{"compound": "amorphous In-Ga-Zn oxide (In:Ga:Zn = 3:2:1)", "system": "36 In atoms, defect-free, quenched sample 3", "method": "r2SCAN", "remark": "not checked against measurements; a learned potential made the glass", "initial-state In 1s core-level shift (CLS) from the mean binding energy of all In sites, averaged over the 13 with 5 O nearest neighbours [eV]": -0.05, "initial-state In 1s core-level shift (CLS) from the mean binding energy of all In sites, averaged over the 23 with 6 O nearest neighbours [eV]": 0.03}